We ran DFT-r2SCAN on an In atom (bonded to 6 O; to 5 O without the defect; 2.14 Å from the defect) at an O vacancy (charge +2; the missing O was bonded to 3 In and 1 Ga; nearest metals In at 2.1 Å, Ga at 2.3 Å, In at 2.5 Å, In at 3.0 Å and Ga at 3.3 Å) in InGaZnO4 in the amorphous phase (remark: not checked against measurements; a learned potential made the glass; includes a lasting rearrangement of the glass; without the cell's charged background, about 0.2 eV higher per unit of positive charge; with the core hole its sign may differ) and found that its initial-state In 1s core-level shift (CLS) from the mean In binding energy in the defect-free film is 0.58 eV and its initial-state In 1s core-level binding energy shift relative to the same atom in the defect-free structure is 0.48 eV.